Calculated properties

At the DFT-LDA level, Fe8SeSTe6 (Amm2) shows a N(E) within ~0.4 eV of EF of 0.924 states/eV per atom, a spin polarisation near the Fermi level of -10.17 % and a maximum spin magnetic moment on a single atom of 1.779 μB.
At the optB88-vdW level, the (100) surface of TiZrSi2 (Pmn2_1) (t_film = 3.7 Å) (remark: doubtful: it includes the strain energy of another functional's geometry) shows a γ_surf of 2.0 J/m2.